{"compound": "K₂Na₂Ag₂SbBi", "space_group": "Pm, monoclinic", "method": "WC", "remark": "doubtful: it includes the strain energy of another functional's geometry", "energy of mixing from Na4Ag2SbBi and K4Ag2SbBi in the Amm2 structure [meV/atom]": 23.48}